Calculated properties

When Mo5Re3 (P-4m2, no. 115) is calculated with PBEsol, the square-wire resistivity ρ (w = 8 nm, T = 300 K) is 60.3 μΩ-cm. We ran PBEsol on Ti2TaB4 (Pmm2) and found that its square-wire resistivity ρ (w = 8 nm, T = 300 K) is 25.8 μΩ-cm. We ran PBEsol on KLi2Pd3 (P6/mmm, no. 191) and found that its square-wire resistivity ρ (w = 8 nm, T = 300 K) is 14.1 μΩ-cm. We ran PBEsol on CaMgPd2 (P4/mmm, no. 123) and found that its square-wire resistivity ρ (w = 8 nm, T = 300 K) is 13.5 μΩ-cm.